Computed values

[r²SCAN] HfCoRhSn in F-43m: shear elastic modulus = 74 GPa, Young modulus = 196 GPa
[HSE06] PtWO4 in Cmmm: average volume per atom = 16.6 Å³/atom